Relaxed structures from a DFT study of Na on Al's site at the threading mixed (a+c) dislocation in AlN (P63mc)

They can include metastable forms and reference structures, such as a clean host or a free molecule. Learned potentials proposed many of the starting structures, and made any amorphous part.

The host after the guest has left (336 Al and 336 N atoms), relaxed in r2SCAN:
672
Lattice="18.421 -18.8895 1.8583 18.7425 18.8895 -2.6399 0 0 9.9566" pbc="T T T"
N 21.32 8.982 -1.517
N 16.711 11.73 -1.478
N 22.893 11.657 -1.542
Al 27.518 7.232 -1.368
N 19.831 11.695 -1.428
N 15.305 14.474 -1.383
Al 25.944 9.859 -1.253
N 18.459 14.414 -1.26
N 21.547 14.376 -1.287
Al 13.501 9.933 -1.147
Al 26.102 4.588 -0.994
Al 15.116 7.199 -0.995
Al 24.451 7.212 -1.048
Al 22.879 9.874 -0.989
Al 24.458 12.525 -1.016
N 17.296 17.144 -0.983
N 20.377 17.096 -0.989
Al 18.268 7.211 -0.878
Al 21.378 7.202 -0.895
Al 16.659 9.913 -0.942
Al 19.789 9.894 -0.888
Al 15.142 12.638 -0.943
Al 16.844 4.514 -0.79
Al 19.972 4.519 -0.755
Al 23.058 4.521 -0.818
Al 18.296 12.597 -0.802
Al 21.401 12.571 -0.824
Al 34.464 0.997 -0.683
Al 27.908 1.99 -0.738
Al 29.601 -0.57 -0.552
Al 31.275 1.394 -0.608
Al 18.688 1.821 -0.568
Al 21.774 1.819 -0.583
Al 24.847 1.848 -0.642
Al 16.941 15.326 -0.619
Al 20.055 15.283 -0.588
Al 23.599 -0.882 -0.366
Al 26.676 -0.816 -0.381
N 31.931 4.837 -0.4
Al 18.888 18.009 -0.296
Al 33.386 3.73 -0.165
Al 25.464 -3.575 -0.096
Al 9.436 0.454 -0.072
N 30.388 -4.31 -0.014
Al 6.541 0.779 0.048
Al 3.481 0.868 0.048
N 7.088 4.411 -0.02
Al 28.646 -3.49 0.125
Al 27.191 -6.263 0.196
Al 13.182 -3.674 0.236
Al 30.699 3.597 0.306
N 8.835 7.093 0.305
Al 5.418 3.536 0.378
N 10.373 4.265 0.482
N 27.465 7.246 0.511
N 10.409 9.906 0.464
Al 30.359 -6.146 0.553
N 8.714 -4.662 0.634
Al 8.613 3.431 0.598
N 25.9 9.886 0.63
Al 11.769 -6.36 0.712
Al 7.191 6.203 0.698
N 11.968 7.108 0.658
N 7.174 -7.275 0.801
N 29.15 4.65 0.848
N 24.438 7.209 0.84
N 13.524 9.934 0.77
N 32.645 -1.647 0.882
N 26.088 4.558 0.883
N 15.132 7.186 0.918
N 22.857 9.887 0.904
N 24.409 12.563 0.871
Al 10.264 -9.006 0.995
Al 10.268 -3.868 0.997
N 13.684 4.407 0.969
Al 10.363 6.119 1.046
Al 29.064 6.506 1.005
N 18.279 7.204 1.026
N 21.379 7.199 1.001
N 16.669 9.916 0.966
N 19.784 9.901 1.012
N 15.158 12.654 0.968
Al 32.231 -3.452 1.071
N 27.94 1.922 1.144
N 16.864 4.493 1.117
N 19.989 4.505 1.145
N 23.065 4.508 1.076
Al 27.474 9.024 1.063
N 18.285 12.615 1.101
N 21.371 12.595 1.072
Al 8.743 -6.407 1.21
N 5.813 -4.574 1.165
N 34.522 1.024 1.222
Al 11.94 8.965 1.201
N 29.559 -0.606 1.333
N 12.503 1.61 1.331
N 15.613 1.763 1.32
N 18.712 1.802 1.335
N 21.8 1.804 1.318
N 24.879 1.827 1.259
N 16.902 15.348 1.287
N 20.007 15.317 1.313
N 31.504 1.186 1.369
Al 13.56 6.254 1.423
Al 26.006 6.346 1.36
Al 24.414 8.988 1.393
Al 13.52 11.773 1.363
N 7.786 -1.966 1.496
N 20.535 -0.905 1.544
N 23.615 -0.901 1.534
N 26.668 -0.853 1.515
Al 12.165 3.438 1.545
Al 27.604 3.683 1.485
Al 15.08 9.016 1.463
Al 22.907 11.655 1.546
N 4.715 -1.836 1.598
N 11.319 -1.329 1.633
N 14.358 -0.991 1.637
N 17.449 -0.914 1.575
Al 34.246 -0.807 1.572
Al 16.721 6.312 1.604
Al 19.849 6.311 1.647
Al 22.942 6.308 1.568
Al 18.226 9.009 1.588
Al 21.336 8.99 1.565
Al 16.693 11.718 1.593
N 18.842 18.049 1.603
N 22.311 -14.39 1.698
N 19.192 -14.338 1.701
Al 7.374 -3.746 1.727
N 22.355 -3.619 1.744
Al 15.329 3.583 1.724
Al 24.63 3.634 1.678
N 33.298 3.771 1.721
Al 19.826 11.686 1.651
Al 15.259 14.44 1.68
N 16.141 -14.258 1.829
N 19.255 -3.609 1.759
N 25.485 -3.602 1.814
Al 31.327 -0.618 1.772
N 9.41 0.485 1.791
Al 29.604 1.286 1.834
Al 18.461 3.615 1.786
Al 21.563 3.612 1.771
Al 18.432 14.389 1.814
Al 21.531 14.357 1.796
Al 18.823 -17.977 1.92
N 20.925 -11.687 1.858
N 24.075 -11.741 1.926
N 17.832 -11.636 1.945
N 19.433 -8.987 1.949
N 22.55 -9.022 1.932
N 20.946 -6.316 1.878
N 24.07 -6.327 1.922
N 16.183 -3.625 1.866
N 6.551 0.818 1.938
N 3.503 0.896 1.947
Al 26.475 0.967 1.898
N 17.853 -6.296 1.958
Al 4.381 -3.644 1.975
N 28.668 -3.505 2.024
Al 14.131 0.837 2.014
Al 17.205 0.901 1.998
Al 20.291 0.908 1.988
Al 23.38 0.915 1.959
Al 33.057 1.945 1.995
N 30.118 4.094 2.034
N 16.355 -8.953 2.115
N 25.695 -9.036 2.06
N 27.219 -6.277 2.106
N 13.156 -3.749 2.103
Al 17.269 17.115 2.082
Al 20.347 17.072 2.085
Al 20.714 -15.298 2.193
N 14.781 -11.547 2.199
N 14.786 -6.323 2.182
Al 19.028 -1.798 2.216
Al 22.112 -1.802 2.196
Al 25.2 -1.775 2.21
Al 28.284 -1.663 2.194
Al 11.17 0.524 2.178
Al 17.641 -15.257 2.254
Al 15.955 -1.817 2.286
Al 9.482 -1.486 2.334
Al 6.332 -1.017 2.274
Al 3.227 -0.925 2.323
N 5.439 3.572 2.286
Al 19.364 -12.581 2.427
Al 22.465 -12.62 2.413
N 13.275 -8.94 2.445
Al 20.824 -4.506 2.383
Al 23.943 -4.504 2.41
Al 12.902 -1.96 2.396
Al 20.982 -9.904 2.502
Al 19.411 -7.196 2.521
Al 22.511 -7.215 2.496
N 30.408 -6.153 2.474
Al 17.75 -4.496 2.455
N 8.625 3.434 2.488
Al 16.305 -12.522 2.591
Al 17.902 -9.872 2.6
Al 24.104 -9.936 2.555
Al 25.65 -7.206 2.608
N 11.715 -6.325 2.591
Al 27.118 -4.431 2.562
Al 8.184 1.592 2.646
Al 5.1 1.742 2.646
Al 2.017 1.8 2.64
Al 31.857 4.697 2.583
N 7.218 6.222 2.607
N 11.718 -11.541 2.668
Al 16.355 -7.183 2.687
Al 14.725 -4.536 2.654
Al 27.247 -9.954 2.754
N 10.141 -3.65 2.768
Al 14.855 -9.816 2.863
N 10.203 -8.972 2.874
Al 28.802 -7.131 2.87
N 28.952 6.477 2.87
N 27.415 9.014 2.948
Al 13.31 -12.398 2.995
Al 13.303 -7.179 3.01
N 32.168 -3.465 2.956
Al 7.089 4.373 3.042
N 10.418 6.12 2.968
N 8.684 -6.35 3.088
Al 11.703 -4.537 3.105
Al 30.43 -4.315 3.068
N 11.975 8.954 3.118
Al 11.798 -9.805 3.271
N 27.518 3.681 3.323
N 13.588 6.239 3.333
N 25.945 6.322 3.25
N 24.374 8.973 3.283
N 13.545 11.783 3.28
N 12.146 3.448 3.437
Al 8.805 7.083 3.365
N 15.098 9.014 3.374
N 22.89 11.66 3.437
Al 10.261 -7.224 3.461
N 34.207 -0.776 3.47
Al 29.017 4.726 3.49
N 16.718 6.299 3.51
N 19.825 6.294 3.548
N 22.899 6.283 3.464
N 18.224 9.009 3.491
N 21.317 8.983 3.462
Al 10.381 9.904 3.526
N 16.706 11.738 3.502
N 7.274 -3.66 3.593
N 31.26 -0.619 3.648
N 15.308 3.562 3.63
N 24.564 3.599 3.573
Al 10.422 4.295 3.569
Al 27.472 7.293 3.641
N 19.828 11.697 3.55
N 15.293 14.5 3.599
N 18.428 3.589 3.69
N 21.515 3.582 3.671
Al 11.95 7.121 3.718
Al 25.931 9.878 3.731
N 18.456 14.419 3.719
N 21.546 14.378 3.692
N 18.851 -17.949 3.823
Al 8.83 -4.612 3.753
N 26.44 0.946 3.8
N 29.564 1.368 3.753
Al 13.5 9.937 3.831
Al 7.217 -7.249 3.898
N 4.315 -3.599 3.868
N 14.105 0.803 3.909
N 17.17 0.868 3.898
N 20.25 0.875 3.889
N 23.336 0.879 3.86
N 33.026 2.018 3.871
Al 24.437 7.216 3.929
Al 32.638 -1.689 3.979
Al 13.66 4.451 4.03
Al 26.065 4.588 4.002
Al 15.115 7.201 3.983
Al 16.656 9.918 4.037
Al 22.873 9.878 3.99
Al 24.453 12.532 3.964
Al 15.136 12.652 4.036
N 20.375 17.099 3.988
N 17.292 17.157 3.989
N 20.726 -15.269 4.097
N 18.986 -1.832 4.116
N 22.072 -1.834 4.098
N 25.165 -1.807 4.114
N 28.234 -1.699 4.084
N 11.152 0.556 4.053
Al 18.265 7.213 4.101
Al 21.373 7.204 4.083
Al 19.786 9.896 4.09
N 17.628 -15.225 4.154
N 15.913 -1.856 4.183
N 9.424 -1.379 4.237
N 6.274 -0.963 4.177
N 3.174 -0.879 4.223
Al 31.42 1.176 4.245
Al 27.905 2.031 4.216
Al 16.842 4.515 4.188
Al 19.966 4.519 4.223
Al 23.042 4.523 4.164
Al 18.294 12.601 4.177
Al 21.399 12.573 4.155
N 19.359 -12.562 4.324
N 22.476 -12.596 4.316
Al 5.825 -4.593 4.263
N 17.706 -4.526 4.349
N 20.793 -4.528 4.283
N 23.925 -4.525 4.318
N 12.882 -2.015 4.275
Al 34.483 0.969 4.316
Al 24.857 1.847 4.329
N 20.975 -9.896 4.402
N 19.384 -7.206 4.417
N 22.501 -7.222 4.4
Al 29.572 -0.526 4.436
Al 12.504 1.677 4.402
Al 15.596 1.794 4.394
Al 18.689 1.821 4.41
Al 21.777 1.819 4.394
Al 16.942 15.337 4.361
Al 20.054 15.286 4.391
Al 17.365 -17.045 4.54
N 16.278 -12.509 4.481
N 17.876 -9.868 4.493
N 24.114 -9.929 4.462
N 25.658 -7.216 4.52
N 14.662 -4.573 4.538
N 27.115 -4.458 4.477
N 8.134 1.655 4.537
N 1.971 1.843 4.54
N 5.059 1.789 4.546
N 31.744 4.602 4.465
N 16.308 -7.2 4.576
Al 7.732 -2.038 4.596
Al 20.514 -0.889 4.621
Al 23.594 -0.883 4.614
Al 26.661 -0.812 4.606
N 27.274 -9.963 4.671
Al 4.682 -1.866 4.674
Al 11.289 -1.209 4.728
Al 14.344 -0.948 4.714
Al 17.431 -0.891 4.653
Al 33.352 3.695 4.749
Al 18.888 18.011 4.685
Al 19.216 -14.374 4.781
Al 22.327 -14.419 4.771
N 14.806 -9.832 4.751
N 28.832 -7.148 4.788
Al 19.241 -3.593 4.839
Al 22.334 -3.603 4.818
Al 16.159 -14.312 4.921
N 13.236 -12.409 4.873
Al 20.936 -11.702 4.936
N 13.243 -7.208 4.894
Al 25.461 -3.573 4.883
Al 9.436 0.455 4.905
Al 24.068 -11.752 4.995
Al 17.856 -11.661 5.027
Al 19.441 -8.99 5.03
Al 22.543 -9.021 5.006
Al 17.857 -6.287 5.043
Al 20.938 -6.305 4.955
Al 24.052 -6.312 4.995
N 11.617 -4.616 4.974
N 30.382 -4.3 4.958
Al 16.182 -3.599 4.952
Al 6.541 0.779 5.027
Al 3.481 0.868 5.027
N 7.087 4.411 4.958
Al 25.675 -9.034 5.128
Al 28.65 -3.476 5.099
N 11.741 -9.828 5.153
Al 16.378 -8.963 5.209
Al 27.192 -6.256 5.174
Al 13.181 -3.672 5.215
Al 14.829 -11.602 5.311
N 10.202 -7.255 5.34
Al 14.808 -6.304 5.279
N 28.999 4.634 5.34
N 8.834 7.093 5.283
Al 5.417 3.537 5.356
N 10.409 9.908 5.442
Al 13.322 -8.953 5.54
Al 30.358 -6.136 5.53
N 10.373 4.265 5.46
N 27.46 7.254 5.517
N 8.713 -4.652 5.614
Al 8.612 3.431 5.576
N 11.968 7.109 5.636
N 25.906 9.884 5.616
Al 11.768 -6.353 5.692
Al 30.555 3.737 5.655
Al 7.19 6.203 5.676
N 13.524 9.936 5.748
Al 11.8 -11.55 5.806
N 7.166 -7.261 5.779
N 24.429 7.21 5.816
N 32.647 -1.595 5.884
N 13.683 4.407 5.947
N 26.08 4.558 5.888
Al 29.047 6.392 5.903
N 15.132 7.187 5.896
N 16.668 9.918 5.944
N 22.856 9.888 5.882
N 24.41 12.563 5.851
N 15.156 12.663 5.945
Al 10.252 -8.991 5.971
Al 10.268 -3.858 5.98
Al 10.362 6.119 6.024
N 18.277 7.205 6.004
N 21.376 7.2 5.98
N 19.783 9.902 5.99
N 5.811 -4.569 6.144
Al 32.23 -3.415 6.08
N 31.368 1.407 6.14
N 27.927 1.963 6.11
N 16.864 4.493 6.096
N 19.986 4.505 6.124
N 23.059 4.509 6.057
Al 27.483 9.02 6.055
N 18.285 12.617 6.08
N 21.371 12.596 6.051
Al 8.739 -6.397 6.188
N 34.467 1.039 6.22
N 24.876 1.824 6.227
Al 11.94 8.966 6.179
N 29.567 -0.604 6.289
N 12.503 1.609 6.31
N 15.612 1.762 6.298
N 18.711 1.801 6.313
N 21.8 1.803 6.295
Al 25.995 6.353 6.34
Al 13.52 11.775 6.34
N 20.009 15.318 6.292
N 16.905 15.356 6.265
N 17.314 -17.001 6.44
Al 27.659 3.75 6.434
Al 13.56 6.254 6.401
Al 15.08 9.017 6.441
Al 24.413 8.989 6.371
N 7.785 -1.962 6.476
N 20.535 -0.907 6.523
N 23.617 -0.901 6.514
N 26.679 -0.844 6.504
Al 12.165 3.437 6.523
Al 22.938 6.308 6.549
Al 21.336 8.991 6.544
Al 22.907 11.655 6.525
N 4.713 -1.833 6.576
N 11.316 -1.332 6.611
N 14.356 -0.993 6.616
N 17.448 -0.916 6.554
Al 34.258 -0.796 6.576
N 33.355 3.818 6.63
Al 16.721 6.312 6.583
Al 19.847 6.311 6.626
Al 18.225 9.01 6.566
Al 16.692 11.721 6.57
Al 19.825 11.687 6.629
N 18.848 18.05 6.583
N 22.308 -14.39 6.676
N 19.183 -14.341 6.677
Al 7.372 -3.741 6.707
N 19.253 -3.612 6.738
N 22.354 -3.62 6.722
Al 31.326 -0.519 6.722
Al 15.329 3.582 6.702
Al 24.625 3.629 6.654
Al 15.261 14.45 6.661
N 16.118 -14.271 6.802
N 20.922 -11.688 6.836
N 16.181 -3.629 6.845
N 25.486 -3.6 6.791
N 9.411 0.486 6.769
Al 18.46 3.614 6.765
Al 21.56 3.611 6.751
Al 18.433 14.391 6.792
Al 21.532 14.357 6.775
Al 18.824 -17.981 6.902
N 24.073 -11.741 6.904
N 17.822 -11.645 6.919
N 19.428 -8.991 6.927
N 22.548 -9.023 6.91
N 17.848 -6.304 6.938
N 20.944 -6.317 6.856
N 24.07 -6.326 6.901
N 6.55 0.819 6.917
N 3.498 0.897 6.926
Al 23.38 0.915 6.938
Al 26.47 0.984 6.884
Al 29.513 1.246 6.857
N 25.694 -9.036 7.038
Al 4.379 -3.641 6.954
N 28.668 -3.5 6.994
Al 14.131 0.836 6.992
Al 17.205 0.9 6.977
Al 20.291 0.907 6.966
Al 32.987 2.03 6.976
N 16.341 -8.976 7.097
N 27.219 -6.275 7.083
N 13.156 -3.753 7.082
Al 17.277 17.119 7.072
Al 20.351 17.072 7.065
Al 17.631 -15.26 7.231
Al 20.711 -15.297 7.171
N 14.752 -11.617 7.191
N 14.784 -6.332 7.162
Al 19.027 -1.8 7.195
Al 22.113 -1.803 7.175
Al 25.205 -1.772 7.191
Al 28.298 -1.66 7.19
Al 11.171 0.524 7.156
Al 15.954 -1.819 7.265
Al 9.478 -1.477 7.311
Al 6.33 -1.015 7.253
Al 3.226 -0.923 7.301
N 5.44 3.572 7.264
Al 19.36 -12.584 7.404
Al 22.464 -12.62 7.391
N 13.27 -8.96 7.422
Al 17.748 -4.502 7.434
Al 20.823 -4.507 7.361
Al 23.943 -4.503 7.389
Al 12.901 -1.963 7.375
N 30.502 3.731 7.426
Al 20.98 -9.905 7.481
Al 24.103 -9.936 7.533
Al 19.409 -7.199 7.499
Al 22.51 -7.215 7.475
N 30.408 -6.148 7.453
Al 27.12 -4.428 7.54
N 8.625 3.434 7.466
Al 16.307 -12.543 7.578
Al 17.898 -9.88 7.579
Al 25.65 -7.205 7.585
N 11.719 -6.334 7.57
Al 14.724 -4.543 7.633
Al 8.183 1.593 7.625
Al 5.098 1.743 7.624
Al 2.011 1.802 7.618
N 7.219 6.222 7.586
N 11.735 -11.581 7.668
Al 27.246 -9.954 7.732
Al 16.349 -7.198 7.666
Al 32.005 4.672 7.706
Al 14.837 -9.856 7.84
Al 28.802 -7.13 7.847
N 10.144 -3.657 7.753
N 28.997 6.334 7.81
N 8.853 8.925 7.791
Al 13.278 -12.529 7.946
N 10.211 -8.988 7.851
N 10.419 6.12 7.946
N 27.44 8.978 7.936
Al 13.302 -7.196 7.989
N 32.164 -3.445 7.951
Al 7.09 4.373 8.021
N 8.688 -6.357 8.067
Al 11.705 -4.546 8.084
Al 30.431 -4.314 8.051
N 11.975 8.952 8.096
N 25.955 6.317 8.222
Al 11.8 -9.839 8.257
N 13.589 6.238 8.311
Al 8.805 7.082 8.343
N 24.38 8.967 8.259
N 13.547 11.776 8.257
Al 10.266 -7.237 8.436
N 12.146 3.448 8.415
N 27.64 3.724 8.372
Al 29.242 4.584 8.412
N 22.908 6.283 8.444
N 15.099 9.012 8.352
N 34.231 -0.761 8.463
N 24.591 3.597 8.546
Al 10.422 4.295 8.548
N 16.719 6.298 8.488
N 19.829 6.294 8.526
N 18.227 9.006 8.469
Al 10.381 9.901 8.505
N 7.276 -3.662 8.572
N 31.32 -0.489 8.586
N 15.309 3.562 8.609
Al 8.831 -4.618 8.73
N 29.391 1.124 8.68
N 18.431 3.59 8.669
N 21.524 3.583 8.65
Al 11.95 7.12 8.697
N 18.835 -17.947 8.803
N 4.316 -3.599 8.846
N 23.329 0.882 8.84
N 26.408 0.956 8.781
Al 7.219 -7.25 8.877
Al 32.633 -1.631 8.948
N 14.105 0.802 8.888
N 17.17 0.868 8.876
N 20.248 0.875 8.867
N 33.014 2.074 8.854
N 11.152 0.555 9.031
Al 13.661 4.451 9.008
N 20.731 -15.269 9.073
N 17.647 -15.223 9.126
N 18.987 -1.831 9.094
N 22.075 -1.834 9.076
N 25.171 -1.809 9.091
N 28.25 -1.754 9.087
Al 5.825 -4.593 9.241
N 15.913 -1.856 9.161
N 9.424 -1.379 9.214
N 6.275 -0.963 9.155
N 3.176 -0.879 9.202
N 19.365 -12.559 9.301
N 22.478 -12.596 9.294
N 17.707 -4.525 9.327
N 20.794 -4.528 9.261
N 23.926 -4.525 9.296
N 12.882 -2.016 9.254
N 20.977 -9.895 9.38
N 24.114 -9.93 9.44
N 19.385 -7.204 9.395
N 22.502 -7.221 9.379
Al 12.504 1.676 9.38
Al 15.596 1.794 9.373
Al 17.345 -17.036 9.521
N 16.3 -12.502 9.464
N 17.881 -9.865 9.471
N 25.657 -7.22 9.498
N 14.663 -4.575 9.517
N 27.112 -4.472 9.456
N 8.134 1.655 9.516
N 1.973 1.844 9.517
N 5.06 1.789 9.524
N 16.309 -7.2 9.553
Al 7.733 -2.039 9.574
Al 17.432 -0.891 9.631
Al 20.515 -0.889 9.599
Al 22.33 -14.419 9.75
N 14.808 -9.833 9.72
Al 4.683 -1.866 9.653
Al 11.289 -1.209 9.706
Al 14.344 -0.949 9.692
Al 19.226 -14.372 9.76
N 13.265 -12.458 9.817
N 28.833 -7.152 9.766
Al 19.242 -3.593 9.816
Al 22.335 -3.602 9.796
Al 16.19 -14.306 9.891
Al 20.94 -11.701 9.914
N 13.243 -7.219 9.872
Al 20.939 -6.304 9.933
Al 16.182 -3.6 9.93
Al 24.069 -11.753 9.973
Al 17.868 -11.655 10.01
Al 19.444 -8.987 10.008
Al 22.544 -9.02 9.985
Al 17.858 -6.286 10.02
Al 24.053 -6.312 9.973
N 11.621 -4.623 9.953
N 11.748 -9.859 10.135
Al 25.675 -9.036 10.106
Al 16.379 -8.962 10.182
Al 14.831 -11.602 10.27
N 10.207 -7.269 10.316
Al 14.807 -6.307 10.255
Al 13.322 -8.965 10.518
Al 11.816 -11.605 10.744
N 17.319 -16.991 11.415
